First-principles data

the aqueous reaction H3PO4 + Zr(OH)(OSiH3)3 → Zr(OH)(OSiH3)2(OP(O)(OH)2) + SiH3(OH), undissociated molecules at 1 mol/L in pure water, no explicit solvent
functional: PBE0-D3(BJ)/SMD//B3LYP-D4
remark: checked against only a few measurements
G(products) − G(reactants) at 25 °C: -3.5 kJ/mol

aqueous reaction SiF3(N(CH3)(SiH3)) + H3PO4 → SiH3(NHCH3) + SiF3(OP(O)(OH)2), 1 M undissociated species in pure water, implicit solvent only
functional: ωB97M-V/C-PCM//B3LYP-D4
remark: checked against only a few measurements
G(products) − G(reactants) at 25 °C: -13.0 kJ/mol